First-principles data

Zr2B [R3m, rhombohedral] by r2SCAN (remark: without LO-TO splitting) => highest phonon wavenumber at q = 0 (without LO–TO splitting) 733 cm⁻¹